With DFT-PBEsol, we obtain for the Si vacancy in the terminating Si layer of C11b MoSi2(101) (lowest-energy termination, no surface reconstruction) (remark: not checked against measurements; this ideal face wouldn't be stable in equilibrium; may not be converged with the cell's size) an E_f^eff at 300 °C (relative to stoichiometric bulk) of 1.64 eV.
Calculations on the Ti adatom on Si/Ti-terminated C54 TiSi2(100) (as-cut bulk termination, a the shortest axis, c the longest axis) with RPBE (remark: not checked against measurements; may depend on the cell's size; may not be converged with the cell's size; uses lower magnetic states in which it wasn't relaxed; this ideal face wouldn't be stable in equilibrium) yield an E_f^eff at 300 °C (relative to stoichiometric bulk) of -0.17 eV.
With DFT (r2SCAN), we obtain for a single Si vacancy on Pd-terminated Pd2Si(11-20) (Fe2P type) (lowest-energy termination, no surface reconstruction) (remark: not checked against measurements; its lowest form is Pd vacancy plus Pd on Si's site; this ideal face wouldn't be stable in equilibrium; the crystal distorts easily, so it may depend on the cell) an E_f^eff at 300 °C (relative to stoichiometric bulk) of 0.88 eV.